Within HSE06 hybrid DFT, the La3Ni2N3P2(100) surface (No. 139) (thickness t = 7.5 Å) is found to have a calculated bandgap of 0.00 eV.

Ca6Ti11SbO24 (No. 8) was studied in r2SCAN meta-GGA, where its length of lattice vector a equals 9.832 Å, its b lattice parameter equals 9.261 Å and its lattice constant c equals 10.18 Å.

rhombohedral perovskite BiAlO3 was studied in HSE06 hybrid DFT, where its calculated largest eigenvalue gap in the neighborhood of the Fermi level equals 4.091 eV and its calculated HOMO-LUMO energy gap ΔEHL equals 4.091 eV.

Within r2SCAN meta-GGA, germanium-site antimony (SbGe) (site 1 of 5) in Sn5Ge5Si2 (No. 156) (1 out of 15) is found to have a length of lattice vector a of 4.250 Å, a lattice constant c of 21.23 Å, an average distance from the dopant site to its 4 nearest neighbors of 2.829 Å and a change in cell volume per atom of 1.550 %.

Within r2SCAN meta-GGA, the Hg3SeTe2(010) surface (No. 44) (thickness t = 20.3 Å) is found to have an ionization potential (IP) of 5.08 eV.

Within r2SCAN meta-GGA, a neutral zirconium-on-zinc antisite (ZrZn) in ZrMoZn4 (No. 216) (simulation box of 24 atoms) (remark: doubtful: the average over energy may be far from the value at the Fermi level itself, and can even change the other way) is found to have a density of states within about 0.4 eV of the Fermi energy of 0.533 states/eV per atom.

Within DFT (PBEsol), the Fe5O8(110) surface (No. 12) (thickness t = 4.8 Å) is found to have a density of states within about 0.2 eV of the Fermi energy of 0.917 states/eV per atom, a spin polarisation near the Fermi level of -60.02 % and a largest local magnetic moment (spin contribution) of 2.701 Bohr magnetons.

The (001) surface of Fe2Ir5Ni2 (C2/m) (11.1 Å film) was studied in r2SCAN meta-GGA (remark: not the ground state), where its calculated bandgap equals 0.00 eV.